Simulation summary

[DFT (r2SCAN)] In2Li2GeS6 [Cc]: elastic constant (C11) = 58.3 GPa, elastic constant (C12) = 21.5 GPa, elastic constant (C13) = 16.3 GPa, elastic constant (C22) = 42.2 GPa, elastic constant (C23) = 14.8 GPa, elastic constant (C33) = 63.3 GPa
[DFT (r2SCAN)] hexagonal WSi2 [P6222]: elastic constant (C11) = 466 GPa, elastic constant (C12) = 83.1 GPa, elastic constant (C13) = 150 GPa, elastic constant (C33) = 449 GPa, elastic constant (C44) = 156 GPa
[DFT (r2SCAN)] AlIn2ScO6 [R3]: elastic constant (C15) = 12.6 GPa
[DFT (r2SCAN)] BeCdO2 [I-42d]: elastic constant (C11) = 262 GPa, elastic constant (C12) = 126 GPa, elastic constant (C13) = 134 GPa, elastic constant (C33) = 148 GPa, elastic constant (C44) = 94.4 GPa, elastic constant (C66) = 67.4 GPa
[DFT (r2SCAN)] low-cristobalite GaPO4: elastic constant (C11) = 38.6 GPa, elastic constant (C12) = 14.9 GPa, elastic constant (C13) = 5.9 GPa, elastic constant (C22) = 40.2 GPa, elastic constant (C23) = 6.4 GPa, elastic constant (C33) = 38.8 GPa
[r²SCAN+U and HSE06] GaMnMgO4 [P4122]: elastic constant (C11) = 350 GPa, elastic constant (C12) = 91.2 GPa, elastic constant (C13) = 127 GPa, elastic constant (C33) = 240 GPa, elastic constant (C44) = 100 GPa, elastic constant (C66) = 60.1 GPa
[DFT (r2SCAN)] MgZn3S4 [P-43m]: elastic constant (C11) = 97.7 GPa, elastic constant (C12) = 61.1 GPa, elastic constant (C44) = 42.9 GPa
[DFT (r2SCAN)] Be4Te3Se [P-4m2]: elastic constant (C11) = 131 GPa, elastic constant (C12) = 18.9 GPa, elastic constant (C13) = 41.2 GPa, elastic constant (C33) = 107 GPa, elastic constant (C44) = 55.3 GPa, elastic constant (C66) = 33.7 GPa
[DFT (r2SCAN)] NiBaC2 [Amm2]: elastic constant (C11) = 157 GPa, elastic constant (C12) = 44.9 GPa, elastic constant (C13) = 53.6 GPa, elastic constant (C22) = 214 GPa, elastic constant (C23) = 61.0 GPa, elastic constant (C33) = 174 GPa
[DFT (r2SCAN)] Ag2GeO3 [P212121]: elastic constant (C44) = 21.6 GPa, elastic constant (C55) = 20.1 GPa, elastic constant (C66) = 23.6 GPa
[r²SCAN+rVV10 and r²SCAN] Hg3MgS4 [P-43m]: elastic constant (C11) = 72.0 GPa, elastic constant (C12) = 56.5 GPa, elastic constant (C44) = 21.5 GPa
[r²SCAN+rVV10 and r²SCAN] In2Te2Se [Cc]: elastic constant (C46) = -4.7 GPa
[DFT (r2SCAN)] BeZnSe2 [Pmc21]: elastic constant (C11) = 125 GPa, elastic constant (C12) = 48.1 GPa, elastic constant (C13) = 33.6 GPa, elastic constant (C22) = 131 GPa, elastic constant (C23) = 36.4 GPa, elastic constant (C33) = 154 GPa
[DFT (r2SCAN)] Ga2SeS2 [Cc]: elastic constant (C44) = 24.2 GPa, elastic constant (C55) = 24.5 GPa, elastic constant (C66) = 21.1 GPa, elastic constant (C15) = -3.7 GPa, elastic constant (C25) = -0.6 GPa, elastic constant (C35) = -4.9 GPa
[r²SCAN+U and HSE06] Mg3Cr2O8 [C2221]: elastic constant (C11) = 203 GPa, elastic constant (C12) = 71.3 GPa, elastic constant (C13) = 73.9 GPa, elastic constant (C22) = 228 GPa, elastic constant (C23) = 80.8 GPa, elastic constant (C33) = 205 GPa
[DFT (r2SCAN)] β-Mo2BaTeO9: elastic constant (C44) = 34.9 GPa, elastic constant (C55) = 27.2 GPa, elastic constant (C66) = 25.6 GPa, elastic constant (C15) = 0.1 GPa, elastic constant (C25) = 3.7 GPa, elastic constant (C35) = -2.0 GPa